[PBEsol] CaNd2Ni4Ga2 in C2/m: mean distance from Nd to its 11 nearest neighbours = 3.043 Å